1. CrPdAs in Pnma, #62: HSE06 DOS within ~0.4 eV of E<sub>F</sub> 0.250 states/eV per atom, spin polarization P close to the Fermi level 8.04 %, max. atomic spin moment m<sub>s</sub> 3.638 μ_B